Calculated properties

Q: What does r2SCAN give for an O atom (bonded to 3 In; 3.23 Å from the defect) at interstitial H (charge +1; as a hydroxyl; nearest metals Ga at 2.4 Å, Zn at 2.7 Å, In at 2.7 Å, Ga at 2.8 Å and In at 3.2 Å) in amorphous In-Ga-Zn-O (In:Ga:Zn = 3:2:1) (remark: such values missed their lab check; a learned potential made the glass)?
A: The C_Q (e²qQ/h) of ¹⁷O is 4.41 MHz and the asymmetry parameter η of the electric field gradient tensor is 0.16.

Task: estimate the ωB97M-V/C-PCM//B3LYP-D4 result for Si–N bond cleavage by OH⁻ at SiF₂-NH in the SiF₂NH(SiH₂NH)₃ ring (silicon nitride cluster model) in aqueous solution (3 further explicit waters, etchant at 1 mol/L, a second alternative to the lowest path found, associative path) (remark: this method missed its lab check; ωB97M-V's Si-N barriers are far below those from measured etch rates).
Answer: effective activation Gibbs energy at 25 °C (maximum rise above the lowest preceding minimum, reactants included) 64.8 kJ mol⁻¹

Task: estimate the ωB97X-D3(BJ) result for the transition state of the gas-phase oxidative addition CuCp + HCl → CuHCpCl (triplet path).
Answer: breaking Cl–H bond length 1.49 angstrom, Mayer bond order of the breaking Cl–H bond 0.54, length of the developing copper–chlorine bond 2.88 angstrom, MBO(Cu···Cl) for the bond being formed 0.28, length of the developing copper–hydrogen bond 1.75 angstrom and MBO(Cu···H) for the bond being formed 0.42

Q: What does LAK on r²SCAN geometries give for an O atom (bonded to 4 Zn; 2.71 Å from the defect) at an O vacancy holding one H (charge -1; as H on metal; the missing O was bonded to 1 Ga and 2 Zn; nearest metals Ga at 1.5 Å, Zn at 1.5 Å, Zn at 1.9 Å, Zn at 3.1 Å and Zn at 3.2 Å) in a-GaZnO (Ga:Zn = 1:5) (remark: such values missed their lab check; a learned potential made the glass; it may ionize in a larger cell; metals trap two of the electrons, and in HSE06 such forms are almost never as stable as charge +1)?
A: The C_Q (e²qQ/h) of ¹⁷O is -1.55 MHz.

Q: What does RPBE//r²SCAN+rVV10 give for the etch step (*Ge)2(*GeH)GeF + HF(g) + H2O(g) → (*Ge)2GeF2 + *GeH2 + H2O(g) (HF breaking the Ge-Ge dimer bond, with H2O as the proton's relay) on Ge(100)-(2×1):H with one H per dimer atom (1.28 nm² cell) (remark: r2SCAN+rVV10 missed its lab check on barriers)?
A: The activation energy from the adsorbed state is 1.36 eV.

Task: estimate the r²SCAN-D4/SMD//B3LYP-D4 result for breaking of the Si–O bond in the SiO₂ model compound SiF₃-OSi(OH)₃ by the HO₂⁻ ion (its O–O bond remaining unbroken) under aqueous conditions (3 further explicit waters, etchant at 1 mol/L, an alternative to the lowest path found, associative path) (remark: this method missed its lab check; the vibrations don't confirm a saddle).
Answer: effective activation Gibbs energy at 25 °C (maximum rise above the lowest preceding minimum, reactants included) 41.6 kJ mol⁻¹

Task: estimate the r2SCAN result for interstitially incorporated Ca in amorphous Si₂N₂O (charge +2, mean over cells' lowest sites) (remark: this method missed its lab check; a learned potential made the glass; the guest binds to a flaw of the glass in some cells).
Answer: distance from Ca to its nearest neighbor 2.27 angstrom

Q: What does r²SCAN+rVV10//rev-vdW-DF2 give for the elementary reaction MoF₆(ads) + SiCl₃(ads) → MoF₅(ads) + SiCl₃F(ads) on Mo/Si-terminated tetr-MoSi₂(110) (remark: the same calculation in rev-vdW-DF2 missed its lab check; DFT didn't follow the whole path)?
A: The E_TS − E_IS, with the reactants adsorbed separately as the initial state is 0.61 eV.

Q: What does PBEsol on rescaled r²SCAN geometries give for a freestanding NW (wire axis ∥ [101̄0], D = 0.64 nm) of Pd₂Al₃ intermetallic (space group No. 164) (15 atoms per repeat, as Al9Pd6) (remark: partly reconstructed from the ideal cut)?
A: The Fermi-level DOS per atom is 0.492 states/(eV atom).

Task: estimate the LC-ωPBE-D3(BJ)/SMD//B3LYP-D4 result for the transformation of Si(OH)₃(Ge(GeH₃)₃) into SiF(OH)₃ and GeH(GeH₃)₃ by reaction with HF under aqueous conditions (undissociated molecules at 1 mol/L in pure water, no explicit solvent) (remark: checked against only a few measurements; the continuum hydrates HF too weakly).
Answer: free-energy change ΔG from reactants to products at 25 °C -122.0 kJ mol⁻¹

Task: estimate the r²SCAN+rVV10 result for the band of the N-C stretch of CH2 bonded to C and N (mixed with the N-C stretch of CH3 bonded to N; the higher in wavenumber of 2 such; one mode per cell) at the reacting site before the step (O)2Hf(NEtMe)2* + H2O → (O)2Hf(NEtMe)(OH)* + HNEtMe (earlier: Hf(NEtMe)4 binds at O-H and loses NEtMe as HNEtMe, then the grafted group loses NEtMe as HNEtMe to another O-H) on amorphous SiO₂ slab bearing 4.1 OH per square nanometer of surface (1.5 nm² cell) (remark: such values missed their lab check in r2SCAN+rVV10; one small patch, and a learned potential made the glass).
Answer: ω_harm 1161 cm^-1

Q: What does r²SCAN ΔSCF on HSE06+D3(BJ) geometries give for an O atom (bonded to 3 Hf at 2.08 to 2.21 Å; 3.9 Å from the defect's centre; 2.8 Å into the amorphous HfO2 from the interface) at an O vacancy (charge 0; 1.5 Å into the amorphous HfO2 from the interface) in a stack of amorphous HfO₂/monolayer WSe₂ stack (remark: atoms' shifts narrowly missed their lab check; one small model of the interface)?
A: The ΔE_B(O 1s) relative to the same atom in the defect-free system is -0.11 eV.

Q: What does transition-state theory on RPBE with r²SCAN+rVV10's prefactor give for one In adatom at the triangular-microfaceted B step of the Zn(0001) surface (remark: the same calculation in r2SCAN+rVV10 missed its lab check on barriers; the prefactor is assumed, and may be tenfold off; only a scale, as the barrier is under 3 kT)?
A: The k_ex,down per path (T = 400 °C) is 4.6e+10 s⁻¹.

Q: What does LC-ωPBE-D3(BJ)/SMD//B3LYP-D4 give for HF₂⁻-mediated Si–N bond breaking in the Si(OH)₃-NH₂ cluster model of silicon nitride in water (2 further explicit waters, etchant at 1 mol/L, associative path) (remark: this method missed its lab check; the change with temperature is unreliable; ωB97M-V's Si-N barriers are far below those from measured etch rates)?
A: The per-bond log10 TST rate (rate in s⁻¹) for 1 M etchant at T = 80 °C is 5.2.

Q: What does r2SCAN give for an O atom (bonded to 2 In and 2 Ga; 2.99 Å from the defect) at an O vacancy holding two H (charge 0; as two H on metals; the missing O was bonded to 1 In, 1 Ga and 1 Zn; nearest metals Zn at 1.8 Å, Ga at 2.1 Å, In at 2.6 Å, Ga at 3.1 Å and Ga at 3.2 Å) in amorphous In-Ga-Zn-O (In:Ga:Zn = 1:2:1) (remark: such values missed their lab check; a learned potential made the glass)?
A: The C_Q (e²qQ/h) of ¹⁷O is 2.63 MHz and the asymmetry parameter η of the electric field gradient tensor is 0.56.

Task: estimate the PBEsol ΔSCF on r²SCAN+rVV10 geometries result for an O atom (bonded to C, and to Ta of the surface) of intact adsorbed CF3COOH on distorted, bare (100) slab of cubic TaN (coverage 0.65 per nm²) (remark: its lab check passed, but had no case like this; the thin slab distorts; the surface is metastable, as it has a lower form; the slab is probably too thin, so it may be 0.4 eV off).
Answer: O 1s BE (vs. E_F, one-point calibration to experiment) 531.25 eV

Q: What does r²SCAN+rVV10//rev-vdW-DF2 give for Al(CH₃)₂ on the N(CH₃)₂-modified Al₃Ta(110) slab (aluminum termination, initial N(CH₃)₂ surface density 3.6 per nm²) (1.4 nm² cell) (remark: the same calculation in rev-vdW-DF2 missed its lab check on clean surfaces; the layer rearranges into a higher form than its reference, and a lower one may exist)?
A: The formation energy with Al(s), CH₄(g) and H₂(g) as reference states is 0.77 eV and the ΔΔE_ads vs. clean surface (positive = weaker binding) is 0.04 eV.

Task: estimate the r2SCAN result for vacancy-mediated Bi diffusion in niobium boride NbB₂ (space group No. 191) (on Nb's site, paired with a vacancy of Nb).
Answer: Bader charge of Bi in the lowest-energy configuration 1.04 e, Bi magnetic moment in the lowest-energy configuration 0 Bohr magnetons, ground-state relaxation volume 7.2 Å³, nearest bismuth-boron separation in the lowest-energy state 2.39 angstrom and nearest bismuth-niobium separation in the lowest-energy state 2.99 angstrom

Task: estimate the PBEsol on HSE06 geometries result for Ca on the Al site paired with C on the Al site (Ca_Al–C_Al) in alpha-Al₂O₃ (space group No. 167) (charge +1, spin 1/2, about C1 symmetry, nucleus: Al with 6 O at 1.80 to 2.00 Å, 1.8 Å from the atom with the most spin) (remark: a lower, rearranged state exists; the isotropic part lacks core polarization).
Answer: isotropic hyperfine parameter a for ²⁷Al -16.2 MHz and ²⁷Al anisotropic hyperfine constant b (A∥ = a + 2b) 1.13 MHz

Q: What does r²SCAN-D4/SMD//B3LYP-D4 give for the aqueous-phase reaction of OH⁻ with Si(SiH₃)₂(OH)-SiH₃ (Si cluster model) that breaks the Si-Si bond (no further explicit waters, etchant at 1 mol/L, associative path) (remark: this method missed its lab check; with so few waters the barrier may be far off)?
A: The effective activation Gibbs energy at 25 °C (maximum rise above the lowest preceding minimum, reactants included) is 65.8 kJ mol⁻¹ and the per-bond log10 TST rate (rate in s⁻¹) for 1 M etchant at T = 25 °C is 1.3.

Task: estimate the HISS result for C on O's site in hexagonal La2O3 (space group P-3m1) (net spin 1 μB at charge +3 and 2 μB at charge +2, in a metastable form at charge +3) (remark: one charge is never the lowest (negative U); such values missed their lab check).
Answer: relaxation energy in charge state +3, from the equilibrium geometry of charge state +2 1.31 eV, Huang–Rhys factor in charge state +3, starting from the geometry of charge state +2 38, energy of the effective phonon mode at charge +3, 1D configuration coordinate for the +3/+2 transition 30 meV, relaxation energy in charge state +2, from the equilibrium geometry of charge state +3 1.27 eV, Huang–Rhys factor in charge state +2, starting from the geometry of charge state +3 40 and energy of the effective phonon mode at charge +2, 1D configuration coordinate for the +3/+2 transition 27 meV

Q: What does binary-encounter-Bethe (BEB) theory on G0W0 levels//ωB97X-D3(BJ) give for gaseous Ge(vinyl)3 (name: trivinylgermanium) (remark: not checked against measurements)?
A: The incident electron energy at maximum ionization cross section is 66 eV.

Q: What does r²SCAN on HSE06 geometries give for P on the Si site paired with N on the O site (P_Si–N_O) in zircon (ZrSiO₄) (charge +1, spin 1/2, about Cs symmetry, nucleus: P with 3 O at 1.54 Å and 1 N at 1.63 Å, part of the defect, 1.63 Å from the atom with the most spin)?
A: The atomic spin population (Voronoi partitioning) is 0.009 electrons.

Task: estimate the rev-vdW-DF2 result for the surface reaction OC(O)CFO_ads → CFO_ads + CO₂_ads over Ir(100) (remark: not checked against measurements).
Answer: surface reaction energy ΔE, each adsorbate in its own cell -0.82 eV

Task: estimate the r2SCAN result for polar orthorhombic (Pca21) ZrO2 with Tb on 6.25% of the cation sites and compensating vacancies on 1.56% of the O sites (stress-free, one quasi-random Zr30Tb2O63 cell, uniform polarization reversal with oxygen crossing the cation planes, through Pbcm) (remark: not checked against measurements).
Answer: switching barrier E_b 155.5 meV per formula unit, energy of the switched state relative to the initial state, with the dopant sites unchanged 14.9 meV per formula unit and c-axis spontaneous polarization, half the polarization change on switching 68.5 μC/cm²

Q: What does r²SCAN+rVV10 give for antipolar orthorhombic (Pbca) Hf0.75Zr0.25O2 with Mg on 3.12% of the cation sites and compensating vacancies on 1.56% of the O sites (stress-free, one quasi-random Hf23Zr8MgO63 cell)?
A: The V/N_cation is 33.09 Å³.

Q: What does PBEsol on r²SCAN+rVV10 geometries give for an antipolar o-Hf₀.₅Zr₀.₅O₂ (211) film (Pbca, freestanding, 5 cation layers thick) (indexed on a 10.0 × 5.2 × 5.1 Å cell, Hf and Zr in alternate planes, with 4 H2O taken up on each face per 90 Å² cell) (remark: not checked against measurements; sensitive to the arrangement of H)?
A: The magnitude of the vacuum potential step across the slab is 0.40 eV.

Task: estimate the LDA + Kubo-Greenwood on PBEsol geometries result for randomly distributed F_W substitutional defects in W (space group No. 229) (12.0 per 100 lattice sites, atoms at rest, averaged over directions) (remark: spin-orbit coupling, which is left out, would probably raise it; the lattice partly rebuilt itself on relaxing).
Answer: residual resistivity ρ_0 106 μΩ·cm and residual electrical resistivity normalized by defect concentration 8.8 μΩ cm per % of sites

Task: estimate the RPBE//rev-vdW-DF2 result for the reaction Cu(hfac)(cod)(g) + 2 Al(CH3CH(CH2)CH3)3(g) → CuAl2(s) + cod(g) + 3/5 CF2CCHCCF(g) + 11/10 CH3CH(CH3)CH3(g) + 49/10 CH3C(CH2)CH3(g) + 2 CO(g) + 21/5 HF(g) (cod: 1,5-cyclooctadiene, hfac: hexafluoroacetylacetonate) (remark: this method missed its lab check, putting depositions too far uphill).
Answer: ΔE_elec of reaction 2.63 eV, ΔG_rxn (200 °C, each gas at 1 bar) -6.27 eV, ΔG_rxn (300 °C, each gas at 1 bar) -7.98 eV and ΔG_rxn (400 °C, each gas at 1 bar) -9.68 eV

Task: estimate the DD-PBE0 on HSE06 geometries result for Zn on Si's site next to interstitial Cr in diamond cubic Si (space group Fd-3m) (charge 0, spin 2, about Cs symmetry, nucleus: Si with 4 Si at 2.33 to 2.36 Å, 4.86 Å from the atom with the most spin, mean of 2 alike) (remark: the isotropic part lacks core polarization).
Answer: A_iso(²⁹Si) -7.26 MHz and axial spin-dipolar term b of the ²⁹Si A-tensor (A∥ = a_iso + 2b) -0.39 MHz

Q: What does LAK on r²SCAN geometries give for a Zn atom (bonded to 3 O; to 4 O without the defect; 3.95 Å from the defect) at interstitial H (charge -1; as a hydroxyl; nearest metals Zn at 2.6 Å, In at 2.7 Å, Ga at 2.8 Å, In at 2.9 Å and In at 2.9 Å) in amorphous In-Ga-Zn-O (In:Ga:Zn = 5:1:6) (remark: such values missed their lab check; a learned potential made the glass; it may ionize in a larger cell; metals trap two of the electrons, and in HSE06 such forms are almost never as stable as charge +1)?
A: The ⁶⁷Zn quadrupole coupling constant (C_Q) is 18.4 MHz.

Task: estimate the r2SCAN result for an O atom (neighbours Ga at 1.75 Å (which has 4 O), Ga at 1.76 Å (4 O); 1.56 Å from the defect) at an O vacancy (charge +2; the missing O was bonded to 2 Ga; nearest metals Ga at 2.7 Å, Ga at 2.7 Å, Ga at 2.9 Å, Ga at 2.9 Å and Ga at 3.4 Å) in a-InGaO (In:Ga = 1:5) (remark: such values missed their lab check; a learned potential made the glass; includes a lasting rearrangement of the glass).
Answer: C_Q (e²qQ/h) of ¹⁷O 4.94 MHz and asymmetry parameter η of the electric field gradient tensor 0.59